Calculated properties

* LaRuRhAs2 (I-4m2), neutral interstitial H atom (H(i)), 25-atom cell, from the pure elements: PET-MAD-S 1.6 (machine-learned potential) formation enthalpy 0.38 eV
* HfTiS2Se2 (Pm), neutral Se-on-S antisite (next to 2 Hf and 1 Ti), 24-atom cell, from the pure elements: rev-vdW-DF2 formation enthalpy 0.56 eV
* In5GaP4As2 (P-4m2), neutral In monovacancy (V(In)) (next to 4 As), 24-atom cell, from the pure elements: optB88-vdW (remark: doubtful: it includes the strain energy of another functional's geometry) formation enthalpy 2.90 eV
* K2MgC2O6 (R-3m), neutral O monovacancy (V(O)), 44-atom cell, from the pure elements: MACE-MPA-0 (machine-learned potential) formation enthalpy 5.15 eV
* Ga6NPAs4 (Cm), neutral Ga monovacancy (V(Ga)) (site 4 of 6), 36-atom cell, from the pure elements: PBEsol formation enthalpy 3.25 eV
* BaPt2As2 (I4/mmm), neutral Pt vacancy (4-fold site), 30-atom cell, from the pure elements: PET-OMAD-S (machine-learned potential) formation enthalpy 0.38 eV
* Al5Ge (Cmmm), neutral Ge-on-Al antisite (Ge(Al)) (site 1 of 3), 36-atom cell, Al-rich: HSE06 (remark: doubtful: it includes the strain energy of another functional's geometry) formation enthalpy -0.05 eV
* Zr5P2S4 (R-3m), neutral S vacancy (6-fold site), 33-atom cell, from the pure elements: r²SCAN+D3(BJ) formation enthalpy 5.05 eV
* CdHg3Zn4Te8 (Pmm2), neutral Te vacancy (next to 1 Cd, 2 Hg and 1 Zn), 32-atom cell, from the pure elements: r2SCAN formation enthalpy 2.09 eV
* SrMg4Ge3 (P4/mmm), neutral Ge vacancy (5-fold site), 32-atom cell, from the pure elements: vdW-DF-cx (remark: doubtful: it includes the strain energy of another functional's geometry) formation enthalpy 1.70 eV
* Y2Cu2P3 (P-1), neutral P monovacancy (V(P)) (4-fold site), 28-atom cell, from the pure elements: r2SCAN formation enthalpy 3.26 eV
* ordered Cs0.5Na0.5MgSb (P4mm), neutral Sb monovacancy (V(Sb)) (site 2 of 2), 24-atom cell, from the pure elements: mBEEF (remark: doubtful: it includes the strain energy of another functional's geometry) formation enthalpy 3.10 eV